First-principles data

- single rhodium adatom at the B-type step edge, with its triangular microfacet, on hafnium (0001): transition-state theory on RPBE with PBEsol's prefactor (remark: the same calculation in r2SCAN+rVV10 missed its lab check on barriers; the program warned about an electronic state) hopping rate per path for step descent at 25 °C 7.6e-15 s⁻¹, hopping rate per path for step descent at 100 °C 1.6e-09 s⁻¹, hopping rate per path for step descent at 250 °C 0.0020 s⁻¹, hopping rate per path for step descent at 400 °C 4.7 s⁻¹
- a single Pt adatom at a close-packed step of Rh(100): transition-state theory on RPBE with PBEsol's prefactor (remark: the same calculation in r2SCAN+rVV10 missed its lab check on barriers) hopping rate per path for step descent at 25 °C 5.6e-06 s⁻¹, hopping rate per path for step descent at 100 °C 0.020 s⁻¹, hopping rate per path for step descent at 250 °C 210 s⁻¹, hopping rate per path for step descent at 400 °C 37000 s⁻¹
- single Pd adatom at a densely packed step edge of V(110): transition-state theory on r2SCAN+rVV10 with PBEsol's prefactor (remark: this method missed its lab check on barriers) hopping rate per path for step descent at 25 °C 8.4e-12 s⁻¹, hopping rate per path for step descent at 100 °C 4.1e-07 s⁻¹, hopping rate per path for step descent at 250 °C 0.092 s⁻¹, hopping rate per path for step descent at 400 °C 85 s⁻¹
- single titanium adatom at an A-type step, with its square microfacet, on Ir(111): transition-state theory on RPBE with r2SCAN+rVV10's prefactor (remark: the same calculation in r2SCAN+rVV10 missed its lab check on barriers) hopping rate per path for step descent at 25 °C 7.0 s⁻¹, hopping rate per path for step descent at 100 °C 1600 s⁻¹, hopping rate per path for step descent at 250 °C 750000 s⁻¹, hopping rate per path for step descent at 400 °C 2.3e+07 s⁻¹
- single Al adatom at a B-type step on Al(111) with 50% Ni in the edge row, at every other site: transition-state theory on RPBE with r2SCAN+rVV10's prefactor (remark: the same calculation in r2SCAN+rVV10 missed its lab check on barriers; the adatom is metastable, as it's lower once it enters or rearranges the surface; probably depends on the cell's size; the clean slab's structure differs between functionals; the added element's arrangement is assumed; only a scale, as the barrier is under 3 kT) hopping rate per path for step descent at 400 °C 2.4e+11 s⁻¹
- a single Pt adatom at an A step (with a square microfacet) of Ag(111): transition-state theory on r2SCAN+rVV10 (remark: this method missed its lab check on barriers; the adatom is metastable, as it's lower once it enters or rearranges the surface) hopping rate per path for step descent at 25 °C 9.2e-06 s⁻¹, hopping rate per path for step descent at 100 °C 0.027 s⁻¹, hopping rate per path for step descent at 250 °C 240 s⁻¹, hopping rate per path for step descent at 400 °C 36000 s⁻¹
- single iridium adatom at an A-type step, with its square microfacet, on Ni(111): transition-state theory on RPBE (remark: the same calculation in r2SCAN+rVV10 missed its lab check on barriers) hopping rate per path for step descent at 25 °C 0.0053 s⁻¹, hopping rate per path for step descent at 100 °C 4.4 s⁻¹, hopping rate per path for step descent at 250 °C 9400 s⁻¹, hopping rate per path for step descent at 400 °C 650000 s⁻¹